Task: estimate the DFT (PBE) result for the N_O defect (next to 2 Hf) in orthorhombic GeHf2O6 in C222 (16.7% N).
Answer: unit cell dimension a 6.095 Å, cell length b 10.18 Å, cell length c 6.596 Å, mean dopant-site bond length (CN = 2) 2.028 Å and per-atom volume change ΔV/V0 2.532 %

Task: estimate the r2SCAN meta-GGA result for the (001) surface of Hf3C2N in I4/mmm (13.7 Å film) (remark: doubtful: it includes the strain energy of another functional's geometry).
Answer: surface energy γ 1.97 J/m2

Task: estimate the DFT-LDA result for a neutral Te interstitial in LaSbTe in P4/nmm (24-atom cell, from the pure elements) (remark: doubtful: it includes the strain energy of another functional's geometry).
Answer: formation energy 3.16 eV

Task: estimate the DFT-LDA result for monoclinic In2SeS2 in Cc.
Answer: computed maximum bandgap in the neighbourhood of the Fermi energy 1.285 eV and computed energy gap between occupied and unoccupied states 1.285 eV